crystal, space group, case, functional, result
NbHf5C6, No. 12, (001)-plane biaxial strain: -1.2%, PET-OMAD-S (machine-learned potential), mean atomic volume 12 Å^3/atom
Cu2AsBr, P3m1, -, PET-OMat-S (machine-learned potential), lowest zone-center optical phonon frequency (negative if imaginary) 42.06 cm^-1
Ti2ZrPb3O9, No. 25, (100)-plane biaxial strain: +1.5%, DFT-LDA, distance from Ti to its farthest first-shell neighbor 1.982 angstrom; perpendicular strain ε⊥ along the (100) normal -1.131 %
W3Mo, No. 40, -, PET-MAD-S 1.6 (machine-learned potential), formation energy 0.1 eV/atom